First-principles data

trigonal lithium metaniobate, ruthenium-on-niobium substitution (Ru_Nb), with the pure elements as reservoirs / rev-vdW-DF2 with HSE06 band edges (remark: not checked against measurements) / formation energy with the Fermi level at midgap 6.96 eV / lowest-formation-energy charge state at midgap 0.00 e
c-boron monophosphide, interstitial lithium (Li_i), with the pure elements as reservoirs / r²SCAN with HSE06 band edges (remark: a lower state may be missing; not checked against measurements) / formation energy with the Fermi level at midgap 1.17 eV / lowest-formation-energy charge state at midgap 1 e